Simulation summary

When CdZnS2 (space group P-4m2) (-4.5% uniaxial strain along [100], other dimensions held) is calculated with DFT-PBE, the min. optical phonon freq. at Γ (imag. as negative) is 61.79 cm^-1.

When orthorhombic In6GaPAs6 (space group Imm2) is calculated with SevenNet-0+D3(BJ) (machine-learned potential), the min. optical phonon freq. at Γ (imag. as negative) is 29.15 cm^-1.

When hexagonal intermetallic Cu3Au3Sn2 (space group P-6m2) is calculated with MACE-MPA-0 (machine-learned potential), the min. optical phonon freq. at Γ (imag. as negative) is 28.55 cm^-1.

When rutile-type SiO2 is calculated with DFT-PBEsol, the min. optical phonon freq. at Γ (imag. as negative) is 216.7 cm^-1, the mean high-frequency relative permittivity is 3.466, the long-wavelength index of refraction (isotropic average) is 1.862 and the birefringence (ne − no) is 0.048. In experiments on SiO2 (P42/mnm), the refractive index is 1.799 (stishovite, at 589 nm, single value) and the size of the birefringence is 0.027 (stishovite, at 589 nm). In experiments on SiO2 (phase not stated), the electronic permittivity is 2.3 (from n squared).

We ran PET-OMat-S (machine-learned potential) on TaTiCo6 (space group P4/mmm) and found that its min. optical phonon freq. at Γ (imag. as negative) is 138.9 cm^-1.

We ran DFT-PBE on a two-dimensional (2D) nanosheet of TiNBr and found that its min. optical phonon freq. at Γ (imag. as negative) is 59.58 cm^-1.

When tetragonal ZrGeO4 (space group I-4m2) is calculated with PBEsol+U, the min. optical phonon freq. at Γ (imag. as negative) is 149.5 cm^-1.

We ran DFT-PBEsol on monoclinic ordered Sn0.25Si0.5Ge0.25O2 (space group C2) (under uniaxial strain of +3.6% in the [010] direction) and found that its min. optical phonon freq. at Γ (imag. as negative) is 61.06 cm^-1.

When tetragonal AgAlSi2N4 (space group I-4) is calculated with PET-OMAD-S+D3(BJ) (machine-learned potential), the min. optical phonon freq. at Γ (imag. as negative) is 121.5 cm^-1.

We ran PET-OMat-S (machine-learned potential) on tetragonal intermetallic FeCo2Pd (space group P4/mmm) and found that its min. optical phonon freq. at Γ (imag. as negative) is 119.5 cm^-1.

We ran r²SCAN+rVV10 on InGa3TeSe3 (space group P3m1) and found that its min. optical phonon freq. at Γ (imag. as negative) is 17.70 cm^-1.

When delafossite AgAlO2 (space group R-3m) is calculated with DFT-PBE, the min. optical phonon freq. at Γ (imag. as negative) is -63.02 cm^-1, the mean high-frequency relative permittivity is 5.860 and the long-wavelength index of refraction (isotropic average) is 2.421.

We ran DFT-PBE on hexagonal magnesium oxide MgO (space group P6_3mc) and found that its min. optical phonon freq. at Γ (imag. as negative) is 80.85 cm^-1, its mean high-frequency relative permittivity is 3.015, its long-wavelength index of refraction (isotropic average) is 1.736 and its birefringence (ne − no) is 0.006. In the lab, MgO (Fm-3m) shows a refractive index of 1.736 (visible spectrum). In the lab, MgO (NaCl type, Fm-3m) shows an electronic permittivity of 3.

We ran DFT-PBEsol on trigonal intermetallic CaMg2Bi2 (space group P-3m1) (under uniaxial strain of -4.5% in the [11-20] direction) and found that its min. optical phonon freq. at Γ (imag. as negative) is 56.07 cm^-1.

When brookite TiO2 (space group Pbca) (+1.5% biaxial strain in the (100) plane) is calculated with GFN1-xTB (tight binding), the min. optical phonon freq. at Γ (imag. as negative) is 81.08 cm^-1.

We ran DFT (LDA) on cubic zinc oxide ZnO (space group F-43m) (under +5.4% shear between [001] and [110]) and found that its min. optical phonon freq. at Γ (imag. as negative) is 395.8 cm^-1.

We ran PBE+D3(BJ) on hexagonal InBNAs (space group P-6m2) and found that its min. optical phonon freq. at Γ (imag. as negative) is -85.63 cm^-1.

We ran GFN1-xTB (tight binding) on trigonal ordered Sn0.25Si0.75 (space group P3m1) (lattice parameters set to GeSi3 values) and found that its min. optical phonon freq. at Γ (imag. as negative) is 18.53 cm^-1.

We ran PBE+D3(BJ) on trigonal BiSbTe2 (space group P3m1) (biaxially strained by -3.6% in the (0001) plane) and found that its min. optical phonon freq. at Γ (imag. as negative) is 20.35 cm^-1.

When cubic intermetallic Fe3Rh (space group Fm-3m) is calculated with DFT-PBEsol, the min. optical phonon freq. at Γ (imag. as negative) is 219.5 cm^-1.

When Pb3Se2Te (space group P-3m1) (+0.75% biaxial strain in the (0001) plane) is calculated with DFT-PBEsol, the min. optical phonon freq. at Γ (imag. as negative) is 40.44 cm^-1.

When ScAlN2 (space group P4/mmm) (at 6 GPa) is calculated with DFT-PBEsol, the min. optical phonon freq. at Γ (imag. as negative) is 261.8 cm^-1.

When NiSi (space group Pmmn) is calculated with DFT-PBEsol, the min. optical phonon freq. at Γ (imag. as negative) is 181.0 cm^-1.

When trigonal SnWS2Se2 (space group P3m1) is calculated with r²SCAN+rVV10, the min. optical phonon freq. at Γ (imag. as negative) is 24.10 cm^-1.